Simulation summary

r²SCAN run on MoRh5Ga4 (P4/mmm) finished: nearest neighbours (Rh–Ga) = 2.58 Å, nearest neighbours (Mo–Rh) = 2.75 Å
r²SCAN run on Ca5B3N6 (#229) finished: nearest neighbours (B–N) = 1.34 Å, nearest neighbours (Ca–N) = 2.33 Å
r²SCAN run on Pr2H2SeS (P-3m1) finished: nearest neighbours (Pr–H) = 2.32 Å, nearest neighbours (Pr–S) = 3.00 Å, nearest neighbours (H–Se) = 3.07 Å
r²SCAN run on Ca2PdAl12 (P4/nbm) finished: nearest neighbours (Pd–Al) = 2.55 Å, nearest neighbours (Al–Al) = 2.56 Å, nearest neighbours (Ca–Al) = 3.17 Å